Task: estimate the DFT-r2SCAN result for Ba3SrGa2Sb2O12 (R3m, rhombohedral).
Answer: net magnetization 0.0 μB per atom

Task: estimate the DFT-HSE06 result for double perovskite Ca3WO6.
Answer: net magnetization 0.0 μB per atom

Task: estimate the DFT-r2SCAN result for the scandium hafnium aluminum carbide Sc15Hf7Al13C28 (R3, rhombohedral).
Answer: net magnetization 0.0 μB per atom

Task: estimate the DFT-r2SCAN result for Hf7V9Si8 (P4mm).
Answer: net magnetization 0.0 μB per atom

Task: estimate the r²SCAN+rVV10 result for the calcium bismuth sulfide Ca6Bi2S9 (Cmcm, orthorhombic).
Answer: net magnetization 0.0 μB per atom

Task: estimate the DFT-r2SCAN result for the scandium tungsten silicide Sc3W2Si4 (P41212, tetragonal).
Answer: net magnetization 0.0 μB per atom

Q: What does DFT-r2SCAN give for Be5Ge2Si3N10 (Pna21, orthorhombic)?
A: The net magnetization is 0.0 μB per atom.

Task: estimate the r²SCAN+rVV10 result for the silver mercury cadmium telluride AgHgCdTe3 (C2/m, monoclinic).
Answer: net magnetization 0.0 μB per atom

Task: estimate the r²SCAN+rVV10 result for L12 Cu3Ag.
Answer: net magnetization 0.0 μB per atom

Q: What does DFT-r2SCAN give for Pd29Tl7 intermetallic (Pmm2, orthorhombic) (remark: the magnetic order is undecided)?
A: The net magnetization is 0.0 μB per atom.

Q: What does DFT-r2SCAN give for MgSi2O5 (C2/c, monoclinic)?
A: The net magnetization is 0.0 μB per atom.

Q: What does DFT-r2SCAN give for the tungsten oxide W2O7 (I-4, tetragonal) (remark: the magnetic order is undecided)?
A: The net magnetization is 0.1 μB per atom.

Q: What does DFT-HSE06 give for ZnCN2 (I-4m2, tetragonal)?
A: The net magnetization is 0.0 μB per atom.

Q: What does DFT-r2SCAN give for Mg16Ge16AsN31 (P1, triclinic)?
A: The net magnetization is 0.0 μB per atom.

Q: What does vdW-DF-cx give for NbSe2 (P63/mmc)?
A: The net magnetization is 0.0 μB per atom.

Task: estimate the DFT-PBEsol result for the molybdenum zinc nitride Mo2ZnN (P63/mmc, hexagonal).
Answer: net magnetization 0.0 μB per atom